First-principles data

Calculations on the (10-10) surface of TiNbC2 [R-3m] (4.5 Å film) with r²SCAN yield a WF of 4.16 eV. Calculations on a sheet of ZrOS [P3m1] (2 layers) with rev-vdW-DF2 yield an energy of cleavage of 0.60 J/m².